Computed values

Calculations on ScCr2AsO8 (space group Imm2) with DFT-r2SCAN yield a formation energy from the elements of -2.21 eV/atom.

With r2SCAN+rVV10, we obtain for AgOCN (space group P21/m) a magnetization M of 0.00 μB/atom.